crystal, space group, theory, remark, mixing energy relative to SrSnF6 and SrGeF6 in the Fm-3m structure [meV/atom]
Sr3Sn2GeF18, Immm, DFT-LDA, doubtful: it includes the strain energy of another functional's geometry, 2.728